Formula, System, Functional, Remark, Result
clean ruthenium (0001) surface, "reaction [CH3S]* + Ru(tmm)(CO)3 → [CH3S]Ru(tmm)(CO)2* + CO (Ru(tmm)(CO)3 = tricarbonyl(trimethylenemethane)ruthenium) at a full inhibitor layer of methanethiol (bound by MeSH → CH3S* + ½ H2; 6.3 per nm²), 1.57 nm² of surface per supercell", r2SCAN+rVV10, not checked against measurements; the separated products may be too high, reaction energy from the separated reactants to the separated products 1.17 eV
HCOO* → HCO* + O* on Mo(321), -, rev-vdW-DF2, not checked against measurements, "reaction energy E_rxn, non-interacting separate adsorbates -1.20 eV"
a-SiO₂ (4.1 OH/nm²), "reaction Ru(tmm)(CO)3 → Ru(tmm)(CO)2* + CO (Ru(tmm)(CO)3 = tricarbonyl(trimethylenemethane)ruthenium) at a full inhibitor layer of tris(dimethylamino)(methyl)silane (bound by SiMe(NMe2)3 + H* → SiC5H15N2* + C2H7N; 1.4 per nm²), less one molecule per cell,, 1.45 nm² of surface per supercell", optB88-vdW//r2SCAN+rVV10, not checked against measurements; one patch of a glass that a learned potential made; the slab has a lower form, "reaction energy before product desorption, relative to the separated reactants 0.65 eV; reaction energy from the separated reactants to the separated products 0.81 eV"